HSE06 ΔSCF on r2SCAN+rVV10 geometries run on hydroxylated anatase TiO2(001), with 4.7 terminal OH per nm², Ti atom (in C4H13N2OTi; bonded to O and 2 N, and to O of the surface) of the adsorbed product of the step O-Ti(NMe2)3* + OH → O-Ti(NMe2)2(OH)* + NMe2 (earlier: Ti(NMe2)4 binds at O-H and loses NMe2 as HNMe2), coverage 0.78 per nm² (remark: not checked against measurements; the real surface's full reconstruction is left out; the product may have lower forms; less sure for a transition metal in a compound) finished: core-level Ti 2p3/2 binding-energy shift (relative to Ti bonded to 4 N in gaseous Ti(NMe2)4) = 0.90 eV